At the r²SCAN ΔSCF on r²SCAN+rVV10 geometries level, a surface Hf atom (bonded to 6 O, and to N of the adsorbate; 1.1 Å below the adsorbate-free surface's top heavy atom) beside intact adsorbed SiMe3(NHSiMe3) on clean monoclinic HfO₂(-111) slab (adsorbed at a surface density of 0.76 × 10¹⁴ per cm²) (remark: its lab check passed, but had no case like this; at best metastable, as a reacted form is lower; less sure for a transition metal in a compound) shows a Hf 4f7/2 chemical shift referenced to the substrate's own Hf 4f7/2 line of 0.17 eV, a Hf 4f7/2 core-level shift excluding final-state screening, relative to the same line of the substrate of 0.16 eV and a relaxation contribution to the Hf 4f7/2 chemical shift with respect to the substrate peak of 0.01 eV.